formula, symmetry, case, theory, remark, result
diffusion of the pair of substitutional B and a vacancy on Si sites in bulk tetragonal MoSi2, -, -, PBEsol, the same calculation in r2SCAN missed its lab check, energy barrier for migration 0.61 eV
PtAl2, Fm-3m, "Be migration by the vacancy mechanism, on Al's site, paired with a vacancy of Al", RPBE on r2SCAN geometries, not checked against measurements; activation energies built on it missed their lab check, "migration barrier in all three dimensions 0.82 eV; highest transition-state energy among the impurity hops, referenced to the ground-state impurity–vacancy complex 0.82 eV"
diffusion of the interstitial C along the Σ11 (113)[1-10] symmetric tilt grain boundary in fluorite CoSi2, -, -, RPBE, not checked against measurements, ΔE_m ([1-10]) 0.99 eV; ΔE_m ([33-2]) 2.13 eV
OsAl, "Pm-3m, cubic", "Ti diffusing by the vacancy mechanism, Ti substituting for Os together with an Os vacancy as the initial state, whose lowest-energy solute-vacancy complex places Ti on an Al site", RPBE on r2SCAN geometries, not checked against measurements; an upper bound; activation energies built on it missed their lab check, "migration barrier in all three dimensions 3.08 eV; highest transition-state energy among the impurity hops, referenced to the ground-state impurity–vacancy complex 1.70 eV"
diffusion of the pair of substitutional Sb and a vacancy on Si sites along the (113) twin boundary in C54 TiSi2, -, taking a as the shortest and c as the longest cell axis, r2SCAN, not checked against measurements, "ΔE_m ([1-10]) 1.99 eV; migration energy in the plane, orthogonal to [1-10] 2.57 eV; minimum migration barrier over directions, relative to the bulk value 1.09 eV; migration barrier in the easiest direction minus the bulk's, plus the segregation energy -1.45 eV"
diffusion of the interstitial C along the Σ3 (111)[1-10] symmetric tilt grain boundary in fluorite NiSi2, -, -, PBEsol, not checked against measurements; some host atoms leave their sites in the lowest form, "ΔE_m ([1-10]) 0.91 eV; ΔE_m ([11-2]) 0.91 eV; minimum migration barrier over directions, relative to the bulk value 0.41 eV; migration barrier in the easiest direction minus the bulk's, plus the segregation energy -1.13 eV"
MoC, P-6m2, "Ni migration by the vacancy mechanism, on C's site, paired with a vacancy of C", optB86b-vdW on r2SCAN geometries, not checked against measurements; activation energies built on it missed their lab check, "activation energy for migration within the (001) plane 1.85 eV; upper bound on the 3D migration barrier 4.10 eV; highest transition-state energy among the impurity hops, referenced to the ground-state impurity–vacancy complex 0.27 eV"
Ti (titanium), "P63/mmc, hexagonal", interstitial Pd (Pd_{i}) diffusion, RPBE on r2SCAN geometries, not checked against measurements; a lower path may be missing; activation energies built on it missed their lab check, activation energy for migration within the (001) plane 0.33 eV; upper bound on the 3D migration barrier 0.35 eV
NbSi2 (niobium disilicide), "P6222, hexagonal", "Na diffusing by the vacancy mechanism, substituting for Si, as a complex with a vacant Si site", optB86b-vdW on r2SCAN geometries, not checked against measurements; activation energies built on it missed their lab check, "migration barrier E_m (∥ [001]) 1.35 eV; upper bound on the 3D migration barrier 1.55 eV; highest transition-state energy among the impurity hops, referenced to the ground-state impurity–vacancy complex 0.08 eV"
Nb2N, P-31m, Li migration by the interstitial mechanism, optB86b-vdW on r2SCAN geometries, not checked against measurements, "activation energy for migration within the (001) plane 1.36 eV; migration barrier in all three dimensions 1.55 eV; formation energy of the highest transition state for Li migration, referenced to bulk Li 4.93 eV"
diffusion of the pair of substitutional Cl and a vacancy on Al sites along the (112)[1-10] symmetric tilt grain boundary in θ-CuAl2, -, -, RPBE, not checked against measurements; a path might leave an antisite behind; a lower path may exist, "ΔE_m ([1-10]) 1.43 eV; ΔE_m ([11-1]) 1.29 eV; minimum migration barrier over directions, relative to the bulk value 0.19 eV; migration barrier in the easiest direction minus the bulk's, plus the segregation energy -0.77 eV"
Ta2N (tantalum heminitride), "P-31m, trigonal", interstitial Pt (Pt_{i}) diffusion, RPBE on r2SCAN geometries, not checked against measurements, "activation energy for migration within the (001) plane 1.78 eV; upper bound on the 3D migration barrier 3.10 eV; formation energy of the highest transition state for Pt migration, referenced to bulk Pt 7.20 eV"
cubic gallium monophosphide, -, "interstitial Au (Au_{i}) diffusion, path: the lowest for long-range travel, charge -1", PBEsol, not checked against measurements, diffusion energy barrier 0.93 eV
Ti5Si3 (pentatitanium trisilicide), "P63/mcm, hexagonal", interstitial Rh (Rh_{i}) diffusion, PBEsol on r2SCAN geometries, not checked against measurements; a structure wasn't relaxed in its final electronic state, "migration barrier E_m (∥ [001]) 0.60 eV; migration barrier in all three dimensions 2.71 eV; formation energy of the highest transition state for Rh migration, referenced to bulk Rh 0.92 eV"
Ni3Si (trinickel silicide), "Pm-3m, cubic", "Ga diffusing by the vacancy mechanism, substituting for Ni, as a complex with a vacant Ni site", PBEsol on r2SCAN geometries, not checked against measurements; an upper bound; activation energies built on it missed their lab check, "migration barrier in all three dimensions 1.08 eV; highest transition-state energy among the impurity hops, referenced to the ground-state impurity–vacancy complex 0.70 eV"
ZrSi2, Cmcm, "Sn migration by the vacancy mechanism, on Si's site, paired with a vacancy of Si, axes c < a < b", RPBE on r2SCAN geometries, not checked against measurements; activation energies built on it missed their lab check, "activation energy for migration within the (010) plane 0.91 eV; upper bound on the 3D migration barrier 2.30 eV; highest transition-state energy among the impurity hops, referenced to the ground-state impurity–vacancy complex 0.45 eV"
RuSi (ruthenium monosilicide), "Pm-3m, cubic", "Fe diffusing by the vacancy mechanism, substituting for Ru, as a complex with a vacant Ru site", optB86b-vdW on r2SCAN geometries, not checked against measurements; an upper bound; activation energies built on it missed their lab check, "migration barrier in all three dimensions 3.70 eV; highest transition-state energy among the impurity hops, referenced to the ground-state impurity–vacancy complex 3.26 eV"
V2AlC (vanadium aluminium carbide), "P63/mmc, hexagonal", "Zr diffusing by the vacancy mechanism, substituting for Al, as a complex with a vacant Al site", PBEsol on r2SCAN geometries, not checked against measurements; an upper bound; activation energies built on it missed their lab check, "activation energy for migration within the (001) plane 0.83 eV; highest transition-state energy among the impurity hops, referenced to the ground-state impurity–vacancy complex 0.66 eV"
Pd2Si (dipalladium silicide), "P-62m, hexagonal", interstitial Pt (Pt_{i}) diffusion, r2SCAN, "not checked against measurements; the whole cell distorts, so it may depend on the cell's size", "migration barrier in all three dimensions 1.65 eV; formation energy of the highest transition state for Pt migration, referenced to bulk Pt 1.75 eV; diffusion barrier between interstitial sites, excluding paths that rest on a host atom's site 2.27 eV"
Nb4N3, "I4/mmm, tetragonal", "Ge diffusing by the vacancy mechanism, substituting for Nb, as a complex with a vacant Nb site", RPBE on r2SCAN geometries, not checked against measurements; activation energies built on it missed their lab check, "activation energy for migration within the (001) plane 3.26 eV; upper bound on the 3D migration barrier 3.80 eV; highest transition-state energy among the impurity hops, referenced to the ground-state impurity–vacancy complex 2.26 eV"
cubic boron nitride, -, "interstitial Br (Br_{i}) diffusion, path: the lowest for long-range travel, charge -1", HSE06, not checked against measurements, diffusion energy barrier 4.18 eV
Rh, Fm-3m, "Be migration by the vacancy mechanism, on Rh's site, paired with a vacancy of Rh", optB86b-vdW on r2SCAN geometries, not checked against measurements, "migration barrier in all three dimensions 1.19 eV; highest transition-state energy among the impurity hops, referenced to the ground-state impurity–vacancy complex 0.41 eV; binding energy of the solute–vacancy pair (positive values mean binding) 0.02 eV"
Mo2C, Pbcn, "Sn migration by the interstitial mechanism, axes a < c < b", r2SCAN, not checked against measurements, "migration barrier E_m (∥ [001]) 0.87 eV; migration barrier in all three dimensions 2.02 eV; formation energy of the highest transition state for Sn migration, referenced to bulk Sn 8.34 eV"
Ta4N5, "I4/m, tetragonal", interstitial Nb (Nb_{i}) diffusion, RPBE on r2SCAN geometries, not checked against measurements, "migration barrier E_m (∥ [001]) 4.94 eV; upper bound on the 3D migration barrier 5.01 eV; formation energy of the highest transition state for Nb migration, referenced to bulk Nb 5.71 eV"
NbB2 (niobium diboride), "P6/mmm, hexagonal", interstitial Re (Re_{i}) diffusion, optB86b-vdW on r2SCAN geometries, not checked against measurements, "activation energy for migration within the (001) plane 2.97 eV; upper bound on the 3D migration barrier 3.52 eV; formation energy of the highest transition state for Re migration, referenced to bulk Re 11.53 eV; energy cost of the true interstitial over the most stable form, where it replaces a host atom on its site 2.95 eV; diffusion barrier between interstitial sites, excluding paths that rest on a host atom's site 0.14 eV"
W (wolfram), "Pm-3n, cubic", interstitial Zn (Zn_{i}) diffusion, PBEsol on r2SCAN geometries, not checked against measurements; activation energies built on it missed their lab check, migration barrier in all three dimensions 0.35 eV
diffusion of the pair of substitutional C and a vacancy on Si sites along the (011) twin boundary in MnP-type NiSi, -, -, PBEsol, not checked against measurements, "ΔE_m ([100]) 1.68 eV; ΔE_m ([01-1]) 1.38 eV; minimum migration barrier over directions, relative to the bulk value 0.47 eV; migration barrier in the easiest direction minus the bulk's, plus the segregation energy -0.29 eV"
Ti2AlN, "P63/mmc, hexagonal", interstitial Os (Os_{i}) diffusion, RPBE on r2SCAN geometries, not checked against measurements, "activation energy for migration within the (001) plane 0.53 eV; formation energy of the highest transition state for Os migration, referenced to bulk Os 2.42 eV"
NiAl (nickel monoaluminide), "Pm-3m, cubic", "In diffusing by the vacancy mechanism, In substituting for Ni together with an Ni vacancy as the initial state, whose lowest-energy solute-vacancy complex places In on an Al site", optB86b-vdW on r2SCAN geometries, not checked against measurements; an upper bound; activation energies built on it missed their lab check, "migration barrier in all three dimensions 2.48 eV; highest transition-state energy among the impurity hops, referenced to the ground-state impurity–vacancy complex 1.15 eV"
TiTaN2, I41/amd, "Pd migration by the interstitial mechanism, an ordered alloy", PBEsol on r2SCAN geometries, not checked against measurements, "migration barrier E_m (∥ [010]) 0.76 eV; migration barrier in all three dimensions 0.97 eV; formation energy of the highest transition state for Pd migration, referenced to bulk Pd 9.82 eV"
rhombohedral perovskite lanthanum aluminium oxide, -, "interstitial Sb (Sb_{i}) diffusion, path: the lowest for long-range travel, charge +3", HSE06, an unconfirmed saddle; not checked against measurements, diffusion energy barrier 1.90 eV
wurtzite BeO, P63mc, "Zn migration by the interstitial mechanism, path: the lowest for long-range travel within one plane, charge +2", HSE06, not checked against measurements, "diffusion energy barrier 1.16 eV; migration volume (positive if pressure raises the barrier) 0.7 Å3; strain derivative of the migration barrier for biaxial strain in the (001) plane (tensile positive) 13 meV/%; minimum strain derivative of the migration barrier over orientations, uniaxial stress along [100] (tensile strain positive) -2 meV/%; maximum strain derivative of the migration barrier over orientations, uniaxial stress along [100] (tensile strain positive) 15 meV/%"